First-principles data

* Ti5Si (Cmmm): r2SCAN meta-GGA softest optical mode frequency at q = 0 (negative if unstable) 138.9 1/cm
* dinickel boride (Ni₂B) (I4/mcm), uniaxial strain ∥ [001]: -2.4%: PET-OMAD-S (machine-learned potential) softest optical mode frequency at q = 0 (negative if unstable) 149.1 1/cm
* Cd₂Hg₂SeTe₃ (P3m1): Stillinger-Weber (force field) softest optical mode frequency at q = 0 (negative if unstable) 31.43 1/cm
* Ag₄H₃F (I4/mmm): DFT (PBEsol) softest optical mode frequency at q = 0 (negative if unstable) -432.6 1/cm
* strontium oxide (SrO) (P4₂/mnm), with the lattice vectors of BaO: DFT (PBEsol) softest optical mode frequency at q = 0 (negative if unstable) 64.44 1/cm
* CaAgSbO4 (I-4), on the lattice of CaAgAsO4: r2SCAN meta-GGA softest optical mode frequency at q = 0 (negative if unstable) 53.19 1/cm, one-third of the trace of the high-frequency dielectric tensor 3.275, directionally averaged long-wavelength refractive index 1.810
* La₂CrMoO₈ (C2), uniaxial ε_[001] = +3%, ε⊥ = 0: r2SCAN meta-GGA softest optical mode frequency at q = 0 (negative if unstable) 88.36 1/cm
* Sc₂YAl₂N₅ (R3m), (0001)-plane biaxial strain: +3%: SOGGA softest optical mode frequency at q = 0 (negative if unstable) 110.5 1/cm
* Cs2Ag2TiTe4 (C222): DFT (PBEsol) softest optical mode frequency at q = 0 (negative if unstable) 34.81 1/cm
* PtRh₂Cd (Cmmm): HSE06 hybrid DFT softest optical mode frequency at q = 0 (negative if unstable) 71.26 1/cm
* RbLa₂TlSe₄ (P6̄m2): r2SCAN meta-GGA softest optical mode frequency at q = 0 (negative if unstable) 31.14 1/cm, one-third of the trace of the high-frequency dielectric tensor 5.622, directionally averaged long-wavelength refractive index 2.371, Δn (ne − no) -0.176
* MgHg₄S₄Se (R3m): CHGNet 0.3.0 (machine-learned potential) softest optical mode frequency at q = 0 (negative if unstable) 17.38 1/cm
* Pt₂CoAl₃ (P4/mmm), uniaxial ε_[110] = +1.5%, ε⊥ = 0: HISS softest optical mode frequency at q = 0 (negative if unstable) 48.68 1/cm
* PtNiAl₂ (I4̄m2): DFT (PBEsol) softest optical mode frequency at q = 0 (negative if unstable) 142.4 1/cm, phonon contribution to the basal-plane electrical resistivity at 300 K 8.953 micro-ohm cm, phonon-induced electrical resistivity in the c direction at 300 K 17.05 micro-ohm cm, dimensionless electron–phonon coupling λel-ph 0.301, electronic mean free path at T = 300 K 15.50 nm
* NaCaLaBr₆ (P3), (112̄0)-plane biaxial strain: -2.25%: r2SCAN meta-GGA softest optical mode frequency at q = 0 (negative if unstable) 44.26 1/cm, one-third of the trace of the high-frequency dielectric tensor 3.856, directionally averaged long-wavelength refractive index 1.964
* D022 tantalum trialuminide: PET-OMAD-S (machine-learned potential) softest optical mode frequency at q = 0 (negative if unstable) 170.2 1/cm
* thorium nitride iodide (ThNI) (P4/nmm): rVV10 softest optical mode frequency at q = 0 (negative if unstable) 58.53 1/cm
* AuCuSc2O4 (P-6m2), at 4 GPa: DFT (PBEsol) softest optical mode frequency at q = 0 (negative if unstable) 42.82 1/cm
* BaAuSn (P6₃/mmc), +1.5% (112̄0) biaxial strain, out-of-plane dimension fixed: DFT (PBEsol) softest optical mode frequency at q = 0 (negative if unstable) 37.60 1/cm
* W₂ZnS₄ (Fd3̄m): PET-MAD-S 1.6 (machine-learned potential) softest optical mode frequency at q = 0 (negative if unstable) -289.3 1/cm
* VNb2Rh3 (P4/mmm), on the lattice of TaNb2Rh3: r2SCAN meta-GGA softest optical mode frequency at q = 0 (negative if unstable) 69.78 1/cm
* In₃Ga₅P₂As₆ (R3m), +1.6% (0001) biaxial strain, out-of-plane dimension fixed: MACE-MPA-0+D3(BJ) (machine-learned potential) softest optical mode frequency at q = 0 (negative if unstable) 25.07 1/cm
* Fr₂K₂OBr₂ (I4/mmm), with the lattice vectors of Fr₂K₂OI₂: r2SCAN+D3(BJ)-ATM softest optical mode frequency at q = 0 (negative if unstable) 27.22 1/cm, one-third of the trace of the high-frequency dielectric tensor 2.736, directionally averaged long-wavelength refractive index 1.654
* WGa (Cmcm): MACE-MPA-0 (machine-learned potential) softest optical mode frequency at q = 0 (negative if unstable) -55.28 1/cm
* yttrium oxide (Y₂O₃) (Pbcn): r2SCAN meta-GGA softest optical mode frequency at q = 0 (negative if unstable) 98.17 1/cm, one-third of the trace of the high-frequency dielectric tensor 3.989, directionally averaged long-wavelength refractive index 1.997 [experimental value: Y2O3 (Ia-3): electronic permittivity = 3.72 (square of refractive index), refractive index = 1.87 (at 5000 nm)]
* rock-salt TiC (Fm-3m), +0.5% uniaxial strain along [110]: GFN1-xTB (tight binding) softest optical mode frequency at q = 0 (negative if unstable) 372.2 1/cm
* B₆C (R3̄m): HSE06 hybrid DFT softest optical mode frequency at q = 0 (negative if unstable) 434.5 1/cm
* TaNbNi₄Al₆ (I4/mmm): DFT (PBEsol) softest optical mode frequency at q = 0 (negative if unstable) 113.2 1/cm
* BaSr₂O₃ (Immm): DFT (PBEsol) softest optical mode frequency at q = 0 (negative if unstable) 74.15 1/cm, one-third of the trace of the high-frequency dielectric tensor 4.043, directionally averaged long-wavelength refractive index 2.011
* LaCoP (I4₁md), +1.6% (001) biaxial strain, out-of-plane dimension fixed: HSE06 hybrid DFT softest optical mode frequency at q = 0 (negative if unstable) 70.43 1/cm
* TaRhCoZn (I4̄m2), at 20 GPa: PET-MAD-S 1.6 (machine-learned potential) softest optical mode frequency at q = 0 (negative if unstable) 174.1 1/cm
* KAgPtF₆ (P312): DFT (PBEsol) softest optical mode frequency at q = 0 (negative if unstable) 25.64 1/cm, one-third of the trace of the high-frequency dielectric tensor 2.489, directionally averaged long-wavelength refractive index 1.578, Δn (ne − no) -0.182